NbMoW5 [No. 8], (001) in-plane biaxial strain of -3% by r2SCAN meta-GGA -> atomic volume 15.7 Å^3/atom